DFT results

low-density a-SiO2, reaction Si-O + HF → Si-F + H-O of one molecule with one Si-O bond, at one typical 1.62 Å bond of the attacked SiO4 unit, leaving O shared by 2 Si with a bond angle of 129°, molecule adjacent prior to reaction by r2SCAN+rVV10 (remark: the glass is a bond-switching model) -> Bader charge of the attacked Si 3.26 e, Bader charge of the leaving O -1.62 e, Bader charge of the molecule's F -0.80 e, Bader charge of the transferred H 0.77 e
fluorine-doped silicate glass (SiOF) with 7 at% F (Si36F8O68 supercell), reaction Si-F + NH3 → Si-NH2 + HF of one molecule with one Si-F bond, at one 1.58 Å bond picked as typical, with the attacked Si bonded to F at 1.58, O at 1.61, O at 1.61 and O at 1.61 Å, and the leaving F to 1 Si, before the molecule comes by r2SCAN+rVV10 (remark: the glass is a bond-switching model) -> Bader charge of the attacked Si 3.28 e, Bader charge of the leaving F -0.84 e
hydrogenated amorphous silicon carbonitride (SiCN:H) with 39% H (modelled as Si36N22C28H54), reaction Si-N + CH3OH → Si-OCH3 + H-N of one molecule with one Si-N bond, at one 1.77 Å bond picked for a low transition state, with the attacked Si bonded to 2 N and 2 C, and the leaving N to 1 H and 2 Si at angles of 116° and 118° to the bond, at the transition state by r2SCAN+rVV10 (remark: the glass is a bond-switching model; the attacked bond doesn't fully break) -> Bader charge of the attacked Si 2.89 e, Bader charge of the leaving N -1.83 e, Bader charge of the molecule's O -1.29 e, Bader charge of the transferred H 0.58 e
porous organosilicate glass (SiCOH) with two methyl groups to three Si (modelled as Si27C18O45H54), reaction Si-CH3 + H2O → Si-OH + CH4 of one molecule with one Si-CH3 bond, at one 1.83 Å bond picked for a low transition state, with the attacked Si bonded to 3 O and 1 C, and the leaving C to 3 H and 1 Si at angles of 110°, 110° and 112° to the bond, at the transition state by r2SCAN+rVV10 (remark: the glass is a bond-switching model) -> Bader charge of the attacked Si 3.21 e, Bader charge of the leaving C -0.60 e, Bader charge of the molecule's O -1.39 e, Bader charge of the transferred H 0.46 e
amorphous SiBCN (hydrogen content 8 at.%, cell composition Si28B24N54C8H10), reaction Si-N + NH3 → Si-NH2 + H-N of one molecule with one Si-N bond, at one 1.84 Å bond picked for a low transition state and for a low product, with the attacked Si bonded to 4 N, and the leaving N to 3 Si at angles of 108° and 129° to the bond, at the transition state by r2SCAN+rVV10 (remark: the glass is a bond-switching model) -> Bader charge of the attacked Si 3.06 e, Bader charge of the leaving N -2.21 e, Bader charge of the molecule's N -1.46 e, Bader charge of the transferred H 0.52 e
amorphous SiO2 containing one OH for every six silicon atoms (simulated as Si36O75H6), reaction Si-OH + HCl → Si-Cl + H2O of one molecule with one Si-OH bond, at one 1.61 Å bond picked for a low transition state, with the attacked Si bonded to 4 O, and the leaving O to 1 H and 1 Si at an angle of 125° to the bond, in the product by r2SCAN+rVV10 (remark: the glass is a bond-switching model) -> Bader charge of the attacked Si 3.21 e, Bader charge of the molecule's Cl -0.76 e
hydrogenated amorphous silicon carbonitride (SiCN:H) with 21% H (modelled as Si46N32C26H28), reaction Si-C + NH3 → Si-NH2 + H-C of one molecule with one Si-C bond, at one 1.92 Å bond picked for a low transition state, with the attacked Si bonded to 1 H, 1 N and 2 C, and the leaving C to 1 H and 3 Si at angles of 97°, 112° and 133° to the bond, with the molecule beside it, before it reacts by r2SCAN+rVV10 (remark: the glass is a bond-switching model) -> Bader charge of the attacked Si 2.88 e, Bader charge of the leaving C -2.08 e, Bader charge of the molecule's N -1.36 e, Bader charge of the transferred H 0.45 e
hydrogenated amorphous silicon nitride (SiN:H) with 20% H (modelled as Si44N62H26), reaction Si-N + HF → Si-F + H-N of one molecule with one Si-N bond, at one 1.76 Å bond picked as typical, with the attacked Si bonded to 4 N, and the leaving N to 1 H and 2 Si at angles of 103° and 121° to the bond, in the product by r2SCAN+rVV10 (remark: the glass is a bond-switching model; the attacked bond doesn't fully break) -> Bader charge of the attacked Si 3.12 e, Bader charge of the leaving N -1.77 e, Bader charge of the molecule's F -0.88 e, Bader charge of the transferred H 0.50 e
a-Si:H with C_H = 10 at.% (simulation cell: H12Si108), reaction Si-Si + H2 → Si-H + H-Si of one molecule with one Si-Si bond, at one 2.33 Å bond picked as typical, with the attacked Si bonded to 4 Si, and the leaving Si to 4 Si at angles of 89°, 111° and 134° to the bond, in the product by r2SCAN+rVV10 (remark: a learned potential made the glass) -> Bader charge of the attacked Si 0.73 e, Bader charge of the leaving Si 0.59 e, Bader charge of the molecule's attacking H -0.64 e, Bader charge of the transferred H -0.68 e
amorphous SiOCN (hydrogen content 11 at.%, cell composition Si40O40N18C10H14), reaction Si-C + HF → Si-F + H-C of one molecule with one Si-C bond, at one 1.86 Å bond picked as typical, with the attacked Si bonded to 2 O, 1 N and 1 C, and the leaving C to 2 H and 2 Si at angles of 109°, 110° and 112° to the bond, with the molecule beside it, before it reacts by r2SCAN+rVV10 (remark: the glass is a bond-switching model) -> Bader charge of the attacked Si 3.12 e, Bader charge of the leaving C -1.48 e, Bader charge of the molecule's F -0.78 e, Bader charge of the transferred H 0.75 e
organosilicate glass (SiCOH) with CH3/Si = 1 (Si22C22O33H66 model), reaction Si-CH3 + HF → Si-F + CH4 of one molecule with one Si-CH3 bond, product state for one representative 1.84 Å Si–C bond, attacked Si initially coordinated by 3 O and 1 C, leaving C by 3 H and 1 Si at 110°, 111° and 112° to that bond by r2SCAN+rVV10 (remark: the glass is a bond-switching model) -> Bader charge of the attacked Si 3.28 e, Bader charge of the molecule's F -0.85 e
amorphous Si2N2O, reaction Si-N + HBr → Si-Br + H-N of one molecule with one Si-N bond, at one 1.73 Å bond picked for a low transition state, with the attacked Si bonded to 1 O and 3 N, and the leaving N to 3 Si at angles of 93° and 156° to the bond, at the transition state by r2SCAN+rVV10 (remark: a learned potential made the glass; the highest of 2 saddles; the attacked bond doesn't fully break; a higher saddle may lie on the way) -> Bader charge of the attacked Si 3.03 e, Bader charge of the leaving N -2.11 e, Bader charge of the molecule's Br -0.63 e, Bader charge of the transferred H 0.45 e
amorphous Si42C10O64 cell representing H-free SiOC with 9 at.% C, reaction Si-O + NH3 → Si-NH2 + H-O of one molecule with one Si-O bond, product of attack on a representative 1.61 Å Si–O bond, attacked Si initially coordinated by 4 O, leaving O by 2 Si at 122° to that bond by r2SCAN+rVV10 (remark: the glass is a bond-switching model; other bonds change too) -> Bader charge of the attacked Si 3.18 e, Bader charge of the leaving O -1.47 e, Bader charge of the molecule's N -1.70 e, Bader charge of the transferred H 0.65 e
Si40C44H60 model of a-SiC:H at 42 at% H, reaction Si-C + H2 → Si-H + H-C of one molecule with one Si-C bond, at one 1.94 Å bond picked for a low transition state, with the attacked Si bonded to 3 C and 1 Si, and the leaving C to 1 H and 3 Si at angles of 105°, 111° and 112° to the bond, with the molecule beside it, before it reacts by r2SCAN+rVV10 (remark: the glass is a bond-switching model) -> Bader charge of the attacked Si 2.34 e, Bader charge of the leaving C -2.01 e, Bader charge of the molecule's attacking H -0.04 e, Bader charge of the transferred H 0.01 e
borosilicate glass with an atomic ratio B:Si = 4:15 (modeled as Si30B8O72), reaction Si-O + H2O → Si-OH + H-O of one molecule with one Si-O bond, at the top of the barrier, for one 1.62 Å bond picked for a low TS, first shell of attacked Si: 4 O, of leaving O: 2 Si, angle at that O: 149° by r2SCAN+rVV10 (remark: the glass is a bond-switching model) -> Bader charge of the attacked Si 3.27 e, Bader charge of the leaving O -1.55 e, Bader charge of the molecule's O -1.39 e, Bader charge of the transferred H 0.66 e
organosilicate glass (SiCOH) with one methyl group to three Si (modelled as Si30C10O55H30), reaction Si-O + HCl → Si-Cl + H-O of one molecule with one Si-O bond, at one 1.63 Å bond picked as typical, with the attacked Si bonded to 3 O and 1 C, and the leaving O to 2 Si at an angle of 144° to the bond, before the molecule comes by r2SCAN+rVV10 (remark: the glass is a bond-switching model) -> Bader charge of the attacked Si 3.15 e, Bader charge of the leaving O -1.64 e